First-principles data

Q: What does GGA-PBEsol give for Ru2FeAl in Fm-3m (spins parallel)?
A: The maximum site-projected spin moment is 2.654 μ_B, the N(E) within ~0.4 eV of EF is 0.765 states/eV per atom and the DOS spin polarization near EF is 38.69 %.

Q: What does r²SCAN give for Ca2Ir3As4 in P4mm (remark: doubtful)?
A: The N(E) within ~0.2 eV of EF is 0.363 states/eV per atom.

Task: estimate the r2SCAN+D3(BJ) result for selenium trioxide in Cmcm.
Answer: theoretical band gap Eg 2.56 eV

Q: What does r2SCAN+D3(BJ) give for ordered GaTe0.5Se0.25S0.25 in Pm (+2% uniaxial strain along [010]) (remark: doubtful: the cells may differ in a second way, such as a distortion that only some of them made, so their differences needn't come from the stated change)?
A: The theoretical minimum direct band gap is 0.525 eV.